First-principles data

r2SCAN on r2SCAN+rVV10 geometries run on surface-hydroxylated m-HfO2(001) (7.6 OH_br/nm²), surface O atom (bonded to 2 Hf, and to B of the adsorbate; accepting an H bond from O; 0.1 Å below the adsorbate-free surface's top heavy atom) beside intact adsorbed BF3, adsorbed at an areal density of 0.95/nm² finished: O Bader charge (ground state) = -1.45 e, Bader charge on O in the core-hole state, including the charge of the hole = -0.86 e
r2SCAN on r2SCAN+rVV10 geometries run on surface-hydroxylated m-ZrO2(001) (7.5 OH_br/nm²), surface O atom (bonded to H and 2 Zr; accepting an H bond from O, donating an H bond to O; 0.2 Å below the adsorbate-free surface's top heavy atom) beside reacted acetic acid (split into C2H3O2 (on Zr) and H (on O)), adsorbed at an areal density of 0.93/nm² (remark: other products may be lower) finished: O Bader charge (ground state) = -1.36 e, Bader charge on O in the core-hole state, including the charge of the hole = -0.84 e
r2SCAN on r2SCAN+rVV10 geometries run on (101) face of alpha-cristobalite SiO2 carrying 4.9 hydroxyls per square nanometre as single silanols, surface O atom (bonded to Si, and to Sb of the adsorbate; 0.3 Å below the adsorbate-free surface's top heavy atom) beside the adsorbed product of the step O-H* + Sb(OEt)3 → O-Sb(OEt)2* + EtOH, adsorbed at an areal density of 0.61/nm² (remark: the product may have lower forms; less sure, as electrons probably drifted into a level that the hole pulls down) finished: Bader charge on O in the core-hole state, including the charge of the hole = -0.85 e
r2SCAN on r2SCAN+rVV10 geometries run on clean α-Al2O3(1-102), surface O atom (bonded to H and 3 Al; donating an H bond to Br; 0.1 Å above the adsorbate-free surface's top heavy atom) beside reacted HBr (split into Br (on Al) and H (on O)), adsorbed at an areal density of 0.82/nm² (remark: other products may be lower) finished: O Bader charge (ground state) = -1.54 e, Bader charge on O in the core-hole state, including the charge of the hole = -0.94 e